Computed values

With PBEsol ΔSCF on r²SCAN+rVV10 geometries, we obtain for a C atom (bonded to 3 H and C; 0.4 Å below the adsorbate-free surface's top heavy atom; one of 2 alike) of intact adsorbed AlEt3 on dried amorphous SiO2, with strained, exposed Si and 1.4 free OH per nm² (coverage 0.69 per nm²) (remark: its lab check passed, but had no case like this; one small patch, and a learned potential made the glass; the surface is metastable, as it has a lower form; at best metastable, as a reacted form is lower) a C 1s core ionization energy (relative to the vacuum level of the surface with no adsorbate, calibrated using one experimental peak) of 289.54 eV. With r²SCAN, we obtain for an O atom (bonded to 1 Ga and 3 Zn; 3.03 Å from the defect) at interstitial H (charge -1; as a hydroxyl; nearest metals Ga at 2.5 Å, Zn at 2.6 Å, Zn at 2.7 Å, Ga at 2.7 Å and Ga at 3.6 Å) in a-Ga-Zn-O (cation ratio Ga:Zn = 1:1) (remark: not checked against measurements; a learned potential made the glass; metals trap two of the electrons; includes a lasting rearrangement of the glass; without the cell's charged background, about 0.2 eV higher per unit of positive charge; with the core hole its sign may differ) an O 1s XPS binding energy shift (initial-state approximation) referenced to the mean of all O sites in the defect-free film of 0.89 eV and a change in the atom's initial-state O 1s binding energy on introducing the defect of 0.70 eV. With r²SCAN, we obtain for Fe_Ga at an a-type edge threading dislocation in GaN (P6$_{3}$mc) (Burgers vector 1/3⟨11-20⟩, line along [0001], glide plane (1-100), core structure: 8 ring, one defect per 10.4 Å of line) (remark: this method missed its lab check in Si) a segregation energy to the dislocation with E$_{F}$ at VBM + 0.5 eV, sign chosen so that positive means attraction of 0.91 eV and a segregation energy to the dislocation with E$_{F}$ at VBM + 2.03 eV, sign chosen so that positive means attraction of 1.00 eV. Calculations on NaCl (Fm-3m) (in shear on (001) along [110], other stresses relaxed) with r²SCAN yield a relative volume change at 1.4% shear strain of 0.0 %, a relative volume change at 3.5% shear strain of 0.0 %, a relative volume change at 7% shear strain of 0.0 %, a relative volume change at 10.5% shear strain of -0.1 %, a relative volume change at 14% shear strain of -0.1 % and a relative volume change at 17.5% shear strain of -0.2 %. With rev-vdW-DF2, we obtain for an ordered monolayer of the aminosilane C22H49NSi (O-H* + R-SiMe2(NMe2) → O-SiMe2R* + HNMe2, R = octadecyl) on hydroxylated wurtzite ZnO(0001), with 5.6 bridging OH per nm² (surface density 2.22 molecules per nm², 2 in each cell) (remark: not checked against measurements; the polar slab has an unscreened field) a monolayer formation energy per molecule from the uncoated substrate and the vapor (negative values favorable) of -2.09 eV and an energy change per unit area on reaction of the gas with the uncoated surface (negative if energy is released) of -4.6 eV/nm². Calculations on an O atom (bonded to 2 Ga and 1 Zn at 1.81 to 1.95 Å) in amorphous InGaZnO_x (In/Ga/Zn molar ratio 3/2/1) (melt-quench model no. 7, without defects) with r²SCAN with semicore states (remark: such values missed their lab check; a learned potential made the glass) yield an oxygen-17 quadrupolar coupling C_Q of 4.80 MHz. Calculations on an ordered monolayer of the alkyne C12H5F17 (R-C≡CH → RCC* + ½ H2, R = 1H,1H,2H,2H-perfluorodecyl) on bare Pt(111) (3.75 molecules per nm², 1 per cell) with rev-vdW-DF2 yield a number of tail bonds in the gauche conformation of 0 per cell, an avg. no. of bonds to substrate of 4 per molecule and a bond length ⟨r(C_mol–Pt_surf)⟩ of 2.08 Å. With DD-PBE0 on HSE06 geometries, we obtain for the vacancy–Sc complex (V$_{N}$–Sc$_{Al}$) in AlN (charge -2, spin 1/2, about C1 symmetry, nucleus: Al with 3 N at 1.95 to 1.98 Å, 2.77 Å from the atom with the most spin) (remark: the isotropic part lacks core polarization) an a$_{iso}$(²⁷Al) of 331 MHz and an axial part b of the aluminum-27 hyperfine interaction (A∥ = A$_{iso}$ + 2b) of 18.2 MHz. Calculations on interstitial Na in Al8SbAs7 (F-43m) (an ordered alloy) with DD-RSH-CAM + a hydrogenic model with r²SCAN's band mass (remark: a lower state may be missing; this method missed its lab check) yield a (+/0) level relative to the valence band maximum of 1.75 eV and a donor ionization energy (+/0) of 0.03 eV. With HSE, we obtain for the vacancy–C complex (V$_{B}$–C$_{N}$) in zinc-blende BN (charge -1, spin 1/2, about Cs symmetry, nucleus: N with 4 B at 1.55 to 1.59 Å, 2.48 Å from the atom with the most spin, mean of 2 alike) a ¹⁴N isotropic hyperfine coupling constant of 4.82 MHz, a nitrogen-14 anisotropic hyperfine parameter (A∥ − a)/2 of 1.69 MHz, a ¹⁴N nuclear quadrupole coupling constant of 0.04 MHz, a Voronoi atomic spin population ρ of 0.026 electrons, a site-projected net spin of s character (PAW sphere) of 0.002 electrons and an integrated p spin density inside the atomic PAW sphere of 0.020 electrons. With ωB97M(2) with measured sublimation enthalpies and rev-vdW-DF2's formation energy of the solid, we obtain for the reaction TiCpCl3(g) + Si3H8(g) → TiSi2(s) + CpH(g) + SiCl2(g) + 3 H2(g) + HCl(g) (remark: the same calculation in ωB97M-V missed its lab check) a ΔH$_{rxn}$(298 K) of 2.05 eV. Calculations on a C atom (bonded to H and 2 C, and to 3 W of the surface) of intact adsorbed ZrCp(NMe2)3 on bare W(110) (coverage 0.88 per nm²) with RPBE ΔSCF on r²SCAN+rVV10 geometries (remark: not checked against measurements; partly dissociated, with a bond stretched by over 18%) yield a core-level C 1s binding-energy shift (relative to C bonded to H, 2 C and Zr in gaseous ZrCp(NMe2)3, after adding the adsorbate-free surface's work function) of -0.33 eV. Calculations on the Sc–Sc complex (Sc$_{Hf}$–Sc$_{Hf}$) in baddeleyite-type HfO$_{2}$ (charge 0, atom: Sc with 6 O at 2.06 to 2.25 Å, part of the defect) with PBEsol ΔSCF on r²SCAN geometries (remark: such values missed their lab check, which had only other elements) yield a Sc 2p core-level shift with respect to Sc_Hf in the -1 charge state of 0.28 eV. With B3LYP-D4/C-PCM, we obtain for the third transition state in the aqueous cleavage of the Si-N bond of Si(CH3)(NH2)2-NHSiH3 (a cluster model of SiCN) by HO2⁻ (keeping its O-O bond) (3 further explicit waters, etchant at 1 mol/L, associative path; at this point: Si-N breaks) a Si–N(leaving group) distance of 2.549 Å and a magnitude of the unstable-mode frequency of 90 1/cm. Calculations on Cd at the Ge position in rutile GeO$_{2}$ (P4$_{2}$/mnm) (charge 0, spin 1, about D2h symmetry, nucleus: Ge with 6 O at 1.84 to 1.91 Å, 3.48 Å from the atom with the most spin, mean of 4 alike) with r²SCAN on HSE06 geometries yield a ⁷³Ge quadrupolar coupling constant of 24.3 MHz and a Voronoi atomic spin population ρ of 0.000 electrons. Calculations on the Ti–Mg complex (Ti$_{Si}$–Mg$_{Si}$) in 4H-SiC (P6$_{3}$mc) (4H polytype, charge -1, C1 symmetry, local vibrational mode: the highest of 4, mostly of atoms other than the defect's Mg, in a phonon gap) with HSE06 at r²SCAN's lattice (remark: its lab check passed, but had no case like this) yield a harm. freq. of 707 1/cm. With rev-vdW-DF2, we obtain for the reaction HCOOH* → HCOO* + H* on Rh(100) a breaking O-H bond distance at the TS of 1.48 Å, a TS imaginary mode frequency with a frozen slab (absolute value) of 773 1/cm, a Bader charge on the adsorbate in the transition state (net) of -0.37 e and a change in forward activation energy on including zero-point energy of -0.21 eV. With HSE06-D3(BJ)//r²SCAN+rVV10, we obtain for the etch step (*Ge)GeH2F + H(g) → *Ge• + GeH3F(g) (H• breaking the last Ge-Ge back bond) on Ge(111) with one H bonded to every outermost Ge atom (surface unit cell of 1.25 nm²) (remark: not checked against measurements) an initial-state adsorption energy E$_{ads}$ (negative values indicate binding) of -0.01 eV, an E$_{rxn}$, isolated reactants to isolated products of -0.82 eV, a reaction energy to the adsorbed products, referenced to the separated reactants, excluding desorption of -1.12 eV and a product desorption energy of 0.30 eV. With r²SCAN, we obtain for a free-standing (100) slab, 0.69 nm thick, of NbAs (I4$_{1}$md) (4 layers of atoms, upper face decorated with ordered oxygen adatoms at an areal density of 2.4 nm⁻²) (remark: this method missed its lab check on elements' work functions) an electron work function W, mean of the top and bottom sides of 4.67 eV. With LAK ΔSCF on r²SCAN geometries, we obtain for an O atom (of a hydroxyl; neighbours Ga at 1.89 Å (which has 4 O), Ga at 2.03 Å (6 O); H at 0.974 Å; 0.97 Å from the defect) at interstitial H (charge +1; as a hydroxyl; nearest metals Ga at 2.3 Å, Ga at 2.5 Å, Ga at 2.5 Å, Ga at 2.7 Å and Ga at 3.2 Å) in a-In-Ga-O (cation ratio In:Ga = 1:5) (remark: a learned potential made the glass; without the cell's charged background, about 0.2 eV higher per unit of positive charge) a ΔE$_{B}$(O 1s) with respect to the pristine-film O average of 1.64 eV. With r²SCAN on r²SCAN+rVV10 geometries, we obtain for one H2O molecule in amorphous La2Si2O7 (at one cell's lowest site, centred 2.14 Å from the nearest atom of the undisturbed glass, closest contact H to O 1.52 Å) (remark: not checked against measurements; a learned potential made the glass; bonds of the glass change; for the intact gas, which may also react with the glass; a lower site may be missing) an incorporation energy relative to the isolated gas species (negative if bound) of -0.73 eV. Calculations on a Ga atom (with a share of the trapped electrons; neighbours O at 1.90, 1.91, 1.97 and 2.34 Å; nearest metal Ga at 2.65 Å; 1.53 Å from the defect) at an O vacancy (charge 0; the missing O was bonded to 3 Ga; nearest metals Ga at 1.5 Å, Ga at 1.6 Å, Ga at 2.2 Å, Ga at 3.1 Å and Zn at 3.5 Å) in amorphous Ga-Zn oxide (Ga:Zn = 5:1) with r²SCAN (remark: a learned potential made the glass) yield a Δn$_{s}$ in the atomic sphere relative to the same atom without the defect of 0.08. With LAK on r²SCAN geometries, we obtain for a Ga atom (bonded to 5 O at 1.87 to 2.18 Å) in amorphous InGaZnO_x (In/Ga/Zn molar ratio 1/2/1) (melt-quench model no. 5, without defects) (remark: such values missed their lab check; a learned potential made the glass) a ⁷¹Ga NMR quadrupolar coupling parameter C_Q of 8.9 MHz. With ωB97M-V//ωB97X-D3(BJ), we obtain for the entrance-channel complex for gas-phase formation of Mo(SiCl$_{2}$I)I$_{3}$ from MoI$_{4}$ and SiCl$_{2}$ by insertion (2S+1 = 3) (remark: not checked against measurements) a relative enthalpy ΔH at 298 K (isolated reactants taken as zero) of -24.3 kJ/mol.